DFT results

Al4C2SeS [I-4] by PBEsol, with HSE06's band energies => percentage of n-type resistivity due to acoustic-phonon scattering, rounded to the nearest 5% 5 %, electron momentum relaxation time 91 fs, μ$_{e}$ (best axis, full e–ph matrix elements) 580 cm²/Vs, magnitude of the thermoelectric power α for electron doping of 10¹⁸ cm⁻³ within that model 300 μV K⁻¹, electron density-of-states effective mass (HSE06) 0.32 mₑ, relative contribution of acoustic modes to the resistivity of holes, to the nearest 5% 10 %
hexagonal Al$_{3}$Cu$_{2}$Ca [P6/mmm, No. 191] by r²SCAN => net spin moment 0.00 Bohr magnetons per atom
Al₆PtSi₄Tb₂ [R3̄m] by r²SCAN => shear modulus 55 GPa, Young's modulus E 137 GPa
monoclinic GaYTe$_{2}$ [P2$_{1}$/m, No. 11] by r2SCAN+rVV10 => density 6.43 g cm⁻³, formation energy with respect to competing phases 57 meV atom⁻¹, E$_{coh}$ 4.20 eV per atom
rhombohedral WMgF$_{6}$ [R$\bar{3}$, No. 148] by HSE => calculated electronic band gap 2.11 eV
monoclinic barium trimolybdate (BaMo$_{3}$O$_{10}$) [P2$_{1}$/c, No. 14], (001) surface by r²SCAN (remark: perhaps lowered by a distortion) => surface energy σ 0.32 J/m2
rhombohedral BiAlB$_{2}$O$_{6}$ [R$\bar{3}$, No. 148], carriers: electrons by HSE => HSE06 electron effective mass along the lightest direction without SOC 1.74 mₑ, maximum eigenvalue of the non-SOC HSE06 electron effective mass tensor 2.26 mₑ, assured electron density-of-states effective mass (HSE06, without SOC) 6.32 mₑ, conduction-band complexity factor from non-SOC HSE06 7.6, assured Fermi surface complexity factor for electrons from HSE06 without spin-orbit coupling 7.6, smallest same-k energy spacing of the first and second conduction bands near the band edge in HSE06 without spin-orbit interaction 0.16 eV
Cu2InGaTe4 [I-42m], temperature: 300 by r²SCAN => κ$_{L}$ along the highest-κ direction at 300 K (r2SCAN, BTE) 9.33 W/mK, mean κ$_{lat}$ at 300 K with no phonon–isotope scattering (r2SCAN phonon BTE) 8.84 W/mK, four-phonon contribution to the total scattering rate of heat-carrying phonons at 300 K (BTE, r2SCAN) 16.0 %, Λ$_{50}$ at 300 K (phonon BTE, r2SCAN) 147.6 nm, aa component of the lattice thermal conductivity tensor at 300 K (BTE with r2SCAN force constants) 9.33 W/mK, r2SCAN lattice thermal conductivity κ$_{L}$ in the b direction at 300 K from the phonon Boltzmann equation 9.33 W/mK
monoclinic RuZnLaSrO$_{6}$ [P2$_{1}$, No. 4], temperature: 300 by Boltzmann equation in r2SCAN (remark: without scattering by spins) => Tr(κ$_{L}$)/3 (r2SCAN, T = 300 K) 3.13 W/mK, lattice thermal conductivity along the least conductive direction at 300 K (BTE, r2SCAN) 2.93 W/mK, lattice thermal conductivity anisotropy ratio κ$_{max}$/κ$_{min}$ at 300 K (BTE, r2SCAN) 1.14
trigonal V$_{3}$K$_{3}$O$_{8}$ [P$\bar{3}$m1, No. 164] by r2SCAN+U => density 3.25 g cm⁻³, formation energy with respect to competing phases -18 meV atom⁻¹
monoclinic Ta$_{2}$Cr$_{2}$O$_{11}$ [P2$_{1}$/m, No. 11], gap: G0W0, wavelength: 193, period: 100, width: 30, height: 150 by Meep, on r2SCAN+U with the gap of G0W0 from r2SCAN => extinction ratio of the wire-grid polariser at a wavelength of 193 nm 37.4 dB, TM transmittance of the wire-grid polarizer at 193 nm 26 %
trigonal Ga$_{2}$Mg$_{2}$S$_{5}$ [P$\bar{3}$m1, No. 164], temperature: 300 by Boltzmann equation in the hybrid HSE06+D3 => HSE06-BTE ⟨κ$_{l}$⟩ at 300 K 11.53 W/mK, lowest principal lattice thermal conductivity (LTC) at 300 K from an HSE06 phonon BTE calculation 2.20 W/mK, κ$_{L}$ anisotropy (max/min) at 300 K from the HSE06 phonon BTE 7.38, HSE06 mean relative line width of the phonon modes at 300 K from the Peierls-Boltzmann equation 1.26 %, wave-like tunneling fraction of κ$_{L}$ at 300 K from the Boltzmann transport equation with HSE06 1.66 %
hexagonal Ga$_{2}$BAs$_{3}$O$_{12}$(0001) surface [P6$_{3}$/m, No. 176] by r²SCAN => IP 7.14 eV
orthorhombic Fe$_{4}$ScSi$_{2}$(121) surface [Pnnm, No. 58] by r²SCAN => workfunction 4.24 eV
triclinic KMnC$_{2}$O$_{6}$ [P$\bar{1}$, No. 2] by r2SCAN+U => largest atomic magnetic moment 3.42 μ_B, saturation magnetization 0.00 T, min(E$_{non}$-FM) − E$_{FM}$ -9 meV per magnetic atom
trigonal Y$_{3}$As$_{2}$Te [P$\bar{3}$m1, No. 164] by r²SCAN => ρ$_{ph}$(300 K) along the best-conducting direction (r2SCAN) 15.47 uOhm cm